DFT results

Compound, Case, Method, Remark, Result
amorphous In-Ga-O with In:Ga = 1:1, "Ga atom (bonded to 5 O; 2.64 Å from the defect) at an O vacancy (charge 0; the missing O was bonded to 2 In and 2 Ga; nearest metals Ga at 1.3 Å, In at 1.9 Å, In at 2.2 Å, Ga at 2.6 Å and Ga at 3.6 Å)", HSE06 on r2SCAN geometries, such values missed their lab check; a learned potential made the glass, ⁷¹Ga NMR quadrupolar coupling parameter C_Q 23.2 MHz
isolated Rh adatom on single-layer MoSe2, -, HSE06//r2SCAN+rVV10, the same calculation in r2SCAN+rVV10 missed its lab check on barriers, "surface migration energy by the hopping mechanism, easiest direction 0.662 eV"